Computed values

formula	symmetry	system	functional	remark	result
O-covered W(110) (0.50 ML, threefold sites, 2×1)	-	N atom (in C2H6N; bonded to 2 C, and to 2 W of the surface) of the adsorbed product of the step SiMe3(NMe2) → SiMe3* + NMe2*, at a coverage of 0.88/nm²	RPBE ΔSCF on r2SCAN+rVV10 geometries	not checked against measurements; the product may have lower forms	core-level N 1s binding-energy shift (relative to N bonded to 2 C and Si in gaseous SiMe3(NMe2), after adding the adsorbate-free surface's work function) -0.28 eV
cubic diamond (C)	-	Sn(C)-N(C) associate, charge -1, atom: N with 2 C at 1.35 Å and 1 Sn at 1.84 Å, part of the defect	HSE06 ΔSCF on r2SCAN geometries	such values missed their lab check; one k-point can split like atoms by about 0.3 eV	N 1s core-level shift with respect to N_C in the +1 charge state -7.47 eV
clean Rh(111) surface	-	N atom (bonded to 2 C and Ta; one of 2 alike) of intact adsorbed Ta(NMe2)5, at a coverage of 1.01/nm²	r2SCAN ΔSCF on r2SCAN+rVV10 geometries	not checked against measurements; at best metastable, as a reacted form is lower; the hole is probably overscreened in this small cell; a charge-transfer final state, so the main line may lie higher	core-level N 1s binding-energy shift (relative to N bonded to 2 C and Ta in gaseous Ta(NMe2)5, a mean over 5 such atoms, after adding the adsorbate-free surface's work function) 0.08 eV; final-state (screening) part of the N 1s shift (relative to N bonded to 2 C and Ta in gaseous Ta(NMe2)5, a mean over 5 such atoms, after adding the adsorbate-free surface's work function) -1.74 eV
wurtzite AlN	-	H(i)-Sc(Al) associate, charge +1, atom: N with 1 H at 1.03 Å, 3 Al at 1.96 to 1.99 Å and 1 Sc at 2.13 Å, 1.0 Å from the defect	r2SCAN ΔSCF	such values missed their lab check	E_B(N 1s) − E_B(N 1s, perfect crystal) 2.14 eV; initial-state component of the nitrogen 1s XPS chemical shift, referenced to the defect-free host 1.99 eV; final-state contribution to the N 1s core-level shift relative to the perfect crystal 0.15 eV
beta-Si3N4	P63/m	Ti on Si's site next to a vacancy of N, charge +3, on the N site with 3 Si at 1.73 Å, atom: N with 2 Si at 1.73 Å and 1 Ti at 1.86 Å, 1.9 Å from the defect	r2SCAN ΔSCF	such values missed their lab check	N 1s core-level shift relative to the same site in the perfect crystal 0.99 eV; N 1s core-level binding energy shift relative to the average over N sites in the perfect crystal 1.09 eV; N 1s BE shift due to initial-state effects, relative to the same lattice site in the pristine bulk 1.48 eV; ΔE_B(N 1s) due to final-state effects (vs. the same site in the pristine host) -0.49 eV
Ru(0001) slab with an ordered (2×2) overlayer of O adatoms in threefold hcp positions (¼ monolayer)	-	N atom (bonded to 2 C and Hf; N-C 1.40 to 1.46 Å, N-Hf 2.11 Å; one of 3 alike) of intact adsorbed Hf(NEt2)4, at a coverage of 0.57/nm²	PBEsol ΔSCF on r2SCAN+rVV10 geometries	not checked against measurements	core-level N 1s binding-energy shift (relative to N bonded to 2 C and Hf in gaseous Hf(NEt2)4, after adding the adsorbate-free surface's work function) 0.00 eV
TaN(001)/a-SiO2/TaN(001) stack with 4.0 extra O atoms per nm²	-	N atom (bonded to 5 Ta at 2.03 to 2.17 Å; 3.2 Å from the defect's centre; 2.7 Å into the electrode from the electrode's outer plane) at interstitial O (3.3 Å into the electrode from the electrode's outer plane) in a stack	r2SCAN ΔSCF	atoms' shifts narrowly missed their lab check; one small model of the interface; includes a wider rearrangement of the stack	ΔBE (N 1s, same atom, with defect minus without) -1.37 eV
clean p(2×2)-reconstructed Si0.5Ge0.5(100) surface with asymmetric dimers	-	N atom (in C6H18N3Sn; bonded to 2 C and Sn; one of 2 alike) of reacted Sn(NMe2)4 (split into C6H18N3Sn (on Ge and Si) and C2H6N (on Si)), at a coverage of 0.82/nm²	r2SCAN ΔSCF on r2SCAN+rVV10 geometries	not checked against measurements; one random arrangement of the alloy; other products may be lower	XPS chemical shift of N 1s relative to nitrogen bonded to 2 C and Sn in gaseous tetrakis(dimethylamino)tin -0.25 eV; initial-state shift ΔE_init(N 1s) relative to N bonded to 2 C and Sn in a free Sn(NMe2)4 molecule 1.39 eV; ΔBE_FS(N 1s) vs. N bonded to 2 C and Sn in gas-phase Sn(N(CH3)2)4 -1.64 eV